{"compound": "Rh3AuAl4", "space_group": "P4/mmm", "method": "HSE06", "density of states within about 0.2 eV of the Fermi energy [states/eV per atom]": 0.191}